First-principles data

CuCr2Te2SeCl [Ima2] was studied in r2SCAN, where its largest atomic magnetic moment equals 3.09 μ_B, its μ_0M equals 0.42 T, its spin polarization ratio at the Fermi energy (absolute value) equals 55 % and its energetic preference for ferromagnetism over the lowest-lying alternative ordering equals 15 meV per magnetic atom. Sr₄Fe₄O₁₁ [P4/mmm, no. 123] was studied in r2SCAN+U, where its heat of formation equals -2.3 eV/atom. CsB₃Br₃ [Fm3̄m, no. 225] was studied in PBE, where its density equals 3.12 g/cm^3, its energy relative to competing phases equals 173 meV/atom and its E_coh per atom equals 4.04 eV/atom. AlB₃O₆ [C222₁, no. 20] was studied in PBE, where its magnetization M equals 0.0 μ_B/atom. Within r2SCAN+rVV10, Bi2MnO3F3 [Pc] is found to have a largest atomic magnetic moment of 3.17 μ_B, a μ_0M of 0.00 T and an energetic preference for ferromagnetism over the lowest-lying alternative ordering of -1 meV per magnetic atom. D03-type V₃Ga (element: N) was studied in the filling of voids (a learned potential's choice of filling), where its moles of N atoms taken up per mole of host formula units equals 1. Within r2SCAN, K₄Cr₃O₆Cl₇ [C2/m, no. 12] is found to have a heat of formation of -1.8 eV/atom. Within r2SCAN+rVV10, Co2TeSe [P4mm] is found to have a largest atomic magnetic moment of 1.56 μ_B, a μ_0M of 0.00 T, a spin polarization ratio at the Fermi energy (absolute value) of 0.0 % and an energetic preference for ferromagnetism over the lowest-lying alternative ordering of -26 meV per magnetic atom. CePtGe [Amm2, no. 38] was studied in r2SCAN, where its density equals 10.16 g/cm^3, its energy relative to competing phases equals 34 meV/atom, its E_coh per atom equals 5.64 eV/atom and its N(E_F) equals 1.11 per eV per atom. Within r2SCAN, YIrGa2 [P63/mmc] is found to have a heat of formation of -0.8 eV/atom. BaHg₂ [P6/mmm, no. 191] was studied in r2SCAN, where its magnetization M equals 0.0 μ_B/atom. In experiments on MgSiO3 (enstatite, Pbca), the band gap is 8.8 eV (300 K, normal-incidence specular reflectance). Within r2SCAN+U, akimotoite (MgSiO₃) [R3̄, no. 148] is found to have a computed E_g of 7.1 eV. trigonal KLiSO₄ was studied in HSE06, where its computed lowest direct bandgap equals 7.27 eV. Within r2SCAN, FeCoNiP [I4̄, no. 82] is found to have a largest atomic magnetic moment of 2.76 μ_B, a μ_0M of 1.02 T, a spin polarization ratio at the Fermi energy (absolute value) of 23 % and an energetic preference for ferromagnetism over the lowest-lying alternative ordering of 29 meV per magnetic atom. Experimentally, CuHgSCl (orthorhombic) has a band gap of 1.52 eV (298 K). Within HSE06, CuHgSCl [Pmma, no. 51] is found to have a computed E_g of 2.0 eV. Ba₂SiTe₄ [P2₁/m, no. 11] was studied in r2SCAN, where its magnetization M equals 0.0 μ_B/atom. LiGeBO4 [I-4] was studied in r2SCAN, where its density equals 3.71 g/cm^3, its energy relative to competing phases equals 88 meV/atom and its E_coh per atom equals 5.46 eV/atom. Experiment gives PbS (cubic, Fm-3m) a formation enthalpy of -98.3 kJ/mol (298 K). Within r2SCAN+rVV10, PbS [P2₁3, no. 198] is found to have a heat of formation of -0.4 eV/atom. ZrNb3 [P4/nmm] was studied in r2SCAN, where its V/N equals 19 Å³/atom. Within r2SCAN, NbCo₄Be₂Si₂ [P4/nmm, no. 129] is found to have a magnetization M of 0.0 μ_B/atom. Within r2SCAN, Ba₂Pb(AsO₄)₂ [R3̄m, no. 166] is found to have a density of 6.30 g/cm^3, an energy relative to competing phases of 11 meV/atom and an E_coh per atom of 4.88 eV/atom. HfCrGe [P4/nmm] (no spin) was studied in r2SCAN, where its heat of formation equals -0.4 eV/atom. Within HSE06, Cs3AgI4 [P-421c] is found to have a computed E_g of 4.2 eV. Within r2SCAN, Cs₂GdInO₄ [P2₁, no. 4] (remark: the magnetic order is undecided) is found to have a magnetization M of 0.9 μ_B/atom. Within optB86b-vdW, CuSnF₈ [C2/m, no. 12] is found to have a heat of formation of -1.7 eV/atom. Within r2SCAN+U, VSiO3 [R3c] is found to have a density of 4.72 g/cm^3. CuRuO₂ [R3̄m, no. 166] was studied in the learned potential PET-MAD, at its own relaxed structure and not DFT's, where its equilibrium volume predicted by a machine-learned interatomic potential equals 11.25 Å³/atom, its MLFF-predicted E_form after MLFF relaxation equals -0.727 eV/atom and its MLIP energy above competing phases (MLIP-relaxed structures) equals 159 meV/atom. Within BEEF-vdW against the same mixture, MgRu₂Sb [Fm3̄m, no. 225] (compare: mixture) is found to have an E(compound) − E(competing-phase mixture) in BEEF-vdW of 23 meV/atom. Within PBE, Mn₃InC [R3̄m, no. 166] is found to have a largest atomic magnetic moment of 1.66 μ_B, a μ_0M of 0.00 T, a spin polarization ratio at the Fermi energy (absolute value) of 0.0 % and an energetic preference for ferromagnetism over the lowest-lying alternative ordering of -10 meV per magnetic atom. ScTaO₄ [I4̄m2, no. 119] was studied in r2SCAN, where its magnetization M equals 0.0 μ_B/atom. Within r2SCAN+rVV10, BaBiF₆ [P1, no. 1] is found to have a density of 6.58 g/cm^3, an energy relative to competing phases of 43 meV/atom and an E_coh per atom of 4.32 eV/atom. Tl2HgO2 [C2/m] was studied in HSE06, where its computed E_g equals 1.8 eV.